amorphous HfO2 with 6.7 F per nm², reaction Hf(hfac)3* + F* → Hf vacancy + HfF(hfac)3(g) at a top Hf atom (originally bonded to 5 F and 1 O), 1.19 nm² cell
functional: HSE06-D3(BJ)//r²SCAN+rVV10
remark: not checked against measurements; a state may be metastable; crowded by its periodic images; one patch of a glass that a learned potential made; the surface is metastable, as it has a lower form
desorption energy of the volatile etch product: 4.09 eV

HfN (Fm-3m), Ni impurity, rich limits set by the pure elements or spontaneous vacancies, ignoring other compounds
functional: PBEsol on r²SCAN geometries
remark: not checked against measurements
Hf-rich equilibrium activation enthalpy of interstitial diffusion, with its most stable site as the zero of energy: 5.39 eV
N-rich equilibrium activation enthalpy of interstitial diffusion, with its most stable site as the zero of energy: 5.84 eV

gaseous CH2FI, name: fluoroiodomethane
functional: binary-encounter-Bethe (BEB) theory on Hartree-Fock orbitals with an ωB97M-V threshold
remark: not checked against measurements
σ_ion (total, electron impact, 70 eV): 8.29 Å²
σ_ion (total, electron impact, 100 eV): 7.96 Å²
σ_ion (total, electron impact, 200 eV): 6.24 Å²
σ_ion (total, electron impact, 500 eV): 3.66 Å²
σ_ion (total, electron impact, 1000 eV): 2.22 Å²

amorphous Al2O3 on ZnO(11-20), Al atom (bonded to 5 O at 1.80 to 1.86 Å; 4.7 Å into the amorphous Al2O3 from the interface) in a stack
functional: HSE06 ΔSCF
remark: atoms' shifts narrowly missed their lab check; one small model of the interface; the frozen core made Al's shifts 12% off in test molecules
Al 2p core-electron binding energy shift (ΔCEBE), with the a-Al2O3 interior average set to zero: -0.38 eV

gaseous La(vinyl)Cl2⁺, doublet, rearranged, cation of: dichloro(vinyl)lanthanum
functional: ωB97X-D3(BJ)
closest La-C distance: 2.743 Å
closest La-Cl distance: 2.514 Å

ZrCuSiAs (P4/nmm), r2SCAN structure
functional: r²SCAN + SOC
product of bulk resistivity and electron mean free path for current along a, with constant mean free path: 25.0 ×10⁻¹⁶ Ω m²
product of bulk resistivity and electron mean free path for current along c, with constant mean free path: 63.5 ×10⁻¹⁶ Ω m²
ρ×λ figure of merit (constant mean free path, from the isotropic average of the conductivity tensor): 31.4 ×10⁻¹⁶ Ω m²

SiMe3(NMe2) adsorbed on Si(100)-(2×1), with one H on each dimer atom, coverage 0.85 per nm², intact
functional: r²SCAN+rVV10
remark: not checked against measurements
adsorption energy, defined as E(adsorbate/surface) − E(surface) − E(free adsorbate): -0.45 eV

a-InGaZnO4 obtained at a quenching rate of 270 K ps⁻¹, O atom (bonded to 3 In and 1 Zn; 2.63 Å from the defect) at an O vacancy holding one H (charge -1; as H on metal; the missing O was bonded to 1 In, 1 Ga and 1 Zn; nearest metals Zn at 1.6 Å, In at 2.0 Å, Ga at 2.5 Å, Zn at 3.1 Å and Zn at 3.5 Å)
functional: LAK on r²SCAN geometries
remark: such values missed their lab check; a learned potential made the glass; it may ionize in a larger cell; metals trap two of the electrons, and in HSE06 such forms are almost never as stable as charge +1; includes a lasting rearrangement of the glass
¹⁷O quadrupole coupling C_Q (eQV_zz/h): 2.15 MHz

amorphous Si3N4 film surface with NH2 and NH site densities of 4.3 and 4.3 nm⁻², respectively, reaction N-H* + BuCCH → N-(BuCCH·H)* (BuCCH = 1-hexyne), 1.16 nm² cell
functional: optB88-vdW//r²SCAN+rVV10
remark: r2SCAN+rVV10 missed its lab check on barriers; its edge-sharing tetrahedra may be unusually reactive; one patch of a glass that a learned potential made; the slab has a lower form
reaction barrier from the adsorbed state: 1.72 eV
ETS relative to the separated reactants: 0.84 eV

gas-phase electron-impact dissociative ionization SnFCl2 + e⁻ → F⁺ + SnCl2 + 2e⁻
functional: PBE0-D3(BJ)//ωB97X-D3(BJ)
remark: not checked against measurements
thermochemical reaction threshold ΔE(0 K): 20.27 eV

amorphous oxide with a metal composition of In:Ga:Zn = 5:1:6, O atom (bonded to 1 In and 3 Zn; 3.63 Å from the defect) at an O vacancy (charge +2; the missing O was bonded to 2 In and 2 Zn; nearest metals In at 2.5 Å, Zn at 2.6 Å, Zn at 2.6 Å, Zn at 2.6 Å and In at 2.7 Å)
functional: HSE06 on r²SCAN geometries
remark: such values missed their lab check; a learned potential made the glass
¹⁷O quadrupole coupling C_Q (eQV_zz/h): -3.14 MHz

hydroxylated (101) surface of α-cristobalite SiO2, 4.9 OH nm⁻², all single silanols, reaction O-Co(C5H5)* + H2O → O-Co(OH)* + CpH (co-reactant's ligand exchange; following O-H* + CoCp2 → O-Co(C5H5)* + CpH; the grafted Co is bonded to one O and one OH of the surface), 1.63 nm² cell
functional: transition-state theory on r²SCAN+rVV10
remark: this method missed its lab check on barriers; a spin crossing wasn't calculated; the products lie above the transition state; the reference surface isn't in its lowest form; the reference surface relaxed to a lower form
log10 of the gas-surface reaction rate in s⁻¹ per free site at a reactant gas pressure of 1 Torr and 100 °C: -1.2
log10 of the gas-surface reaction rate in s⁻¹ per free site at a reactant gas pressure of 1 Torr and 200 °C: -0.6
log10 of the gas-surface reaction rate in s⁻¹ per free site at a reactant gas pressure of 1 Torr and 300 °C: -0.2
log10 of the gas-surface reaction rate in s⁻¹ per free site at a reactant gas pressure of 1 Torr and 400 °C: 0.1

gaseous [SiCl2]2
functional: PBE0-D3(BJ)
r_min(Si–Cl), centre to ligand: 2.042 Å
longest Si–Cl coordination distance at the Si center: 2.071 Å
intrinsic atomic orbital (IAO) charge of the central Si atom: 0.34 e
q_Bader(Si), central atom: 1.06 e
separation of the two central atoms: 2.413 Å

GaSb (F-43m), cadmium on a gallium site at an antiphase domain boundary lying on (110), charge -1, relative to its site in the bulk
functional: r²SCAN (VASP)
remark: not checked against measurements
relative energy of the site adjacent to 1 Ga and 3 Sb atoms at a distance of 1.0 Å from the middle of the fault: 0.266 eV
relative energy of the site adjacent to 4 antimony atoms at a distance of 3.3 Å from the middle of the fault: -0.027 eV
relative energy of the site adjacent to 4 antimony atoms at a distance of 5.4 Å from the middle of the fault: 0.012 eV

alpha-Al2O3 (R-3c), Rh on the Al site, net spin 0 μB at charge 0 and 1 μB at charge -1
functional: HSE06
(0/−1) defect level above the top of the valence band: 5.34 eV
(0/−1) defect level below the bottom of the conduction band: 2.77 eV

RhSi (P213), free-standing [100] NW (diameter 0.46 nm), 6 atoms per repeat, as Rh3Si3
functional: RPBE on rescaled r²SCAN geometries
remark: not checked against measurements; partly reconstructed from the ideal cut
formation energy per atom relative to the parent bulk crystal at 0 K: 1.070 eV per atom
(E − E_bulk)/A at 0 K (A the nominal surface area): 1.49 J/m2